First-principles data

Q: What does r2SCAN give for Sn15Os3O14 (#8)?
A: The average volume of tin atoms by Bader partitioning is 18.2 Å^3, the average volume of osmium atoms by Bader partitioning is 24.8 Å^3 and the average volume of oxygen atoms by Bader partitioning is 14.1 Å^3.

Q: What does r2SCAN give for LaIr3Ga4 (#123)?
A: The average volume of lanthanum atoms by Bader partitioning is 20.5 Å^3, the average volume of iridium atoms by Bader partitioning is 23.7 Å^3 and the average volume of gallium atoms by Bader partitioning is 13.7 Å^3.

Q: What does r2SCAN give for SrPt2Zn2 (#139)?
A: The average volume of strontium atoms by Bader partitioning is 17.9 Å^3, the average volume of platinum atoms by Bader partitioning is 26.1 Å^3 and the average volume of zinc atoms by Bader partitioning is 14.2 Å^3.

Task: estimate the r2SCAN+rVV10 result for La6Bi2Te3Se (C2/m).
Answer: average volume of lanthanum atoms by Bader partitioning 24.8 Å^3, average volume of bismuth atoms by Bader partitioning 44.9 Å^3, average volume of tellurium atoms by Bader partitioning 43.4 Å^3 and average volume of selenium atoms by Bader partitioning 35.0 Å^3

Task: estimate the r2SCAN+U result for Cs2Zn3NpF12 (#166).
Answer: average volume of cesium atoms by Bader partitioning 38.0 Å^3, average volume of zinc atoms by Bader partitioning 8.6 Å^3, average volume of neptunium atoms by Bader partitioning 16.8 Å^3 and average volume of fluorine atoms by Bader partitioning 15.6 Å^3

Task: estimate the r2SCAN result for YSc3Zr2 (Cmcm).
Answer: average volume of yttrium atoms by Bader partitioning 24.6 Å^3, average volume of scandium atoms by Bader partitioning 19.7 Å^3 and average volume of zirconium atoms by Bader partitioning 33.5 Å^3

Task: estimate the r2SCAN result for Cr2Pd9Cu (P4/mmm).
Answer: average volume of chromium atoms by Bader partitioning 10.6 Å^3, average volume of palladium atoms by Bader partitioning 15.8 Å^3 and average volume of copper atoms by Bader partitioning 11.3 Å^3

Q: What does r2SCAN+rVV10 give for Ba4BiAsO (#63)?
A: The average volume of barium atoms by Bader partitioning is 29.4 Å^3, the average volume of bismuth atoms by Bader partitioning is 58.8 Å^3, the average volume of arsenic atoms by Bader partitioning is 50.7 Å^3 and the average volume of oxygen atoms by Bader partitioning is 16.7 Å^3.

Task: estimate the r2SCAN result for La5Al4 (C2/m).
Answer: average volume of lanthanum atoms by Bader partitioning 27.2 Å^3 and average volume of aluminum atoms by Bader partitioning 29.8 Å^3

Task: estimate the r2SCAN result for TiWRh6 (#187).
Answer: average volume of titanium atoms by Bader partitioning 8.9 Å^3, average volume of tungsten atoms by Bader partitioning 13.2 Å^3 and average volume of rhodium atoms by Bader partitioning 15.0 Å^3

Task: estimate the r2SCAN+rVV10 result for AuCu3-type LaBi3.
Answer: average volume of lanthanum atoms by Bader partitioning 24.0 Å^3 and average volume of bismuth atoms by Bader partitioning 33.1 Å^3

Task: estimate the r2SCAN+rVV10 result for Cs2CuCl7 (#139).
Answer: average volume of cesium atoms by Bader partitioning 38.0 Å^3, average volume of copper atoms by Bader partitioning 10.2 Å^3 and average volume of chlorine atoms by Bader partitioning 28.3 Å^3